Calculated properties

1. MgHgPb (#129), spin-unpolarized: r²SCAN volume per atom 26.8 Å³ per atom